VPt3Se8 in P-3m1, +1% uniaxial strain along [1-100] by PBE+D3(BJ) -> density of states N(E) averaged over approximately E$_{F}$ ± 0.4 eV 0.384 states/eV per atom, degree of spin polarisation around E$_{F}$ 42.75 %, largest local spin magnetic moment μ$_{spin}$ 1.587 μB, strain energy per atom 0.606 meV atom⁻¹, σ$_{uniaxial}$ (tensile > 0) 1.043 GPa
ZnGeN2 in P3m1 by PBEsol -> density 5.981 g/cm^3, nearest-neighbor distance averaged over all atoms 1.874 Å, cell parameter a 3.172 Å, c 5.289 Å, mean bond length between the Ge site and its 4 nearest neighbours 1.924 Å
TiRu2Al in P4/mmm by optB86b-vdW (remark: doubtful: it includes the strain energy of another functional's geometry) -> formation energy from the elements -0.74 eV atom⁻¹
CdSr$_{3}$F$_{8}$ in C2/m, monoclinic by PET-MAD-S 1.6 (machine-learned potential) (remark: without LO-TO splitting) -> top zone-centre optical mode 355 cm⁻¹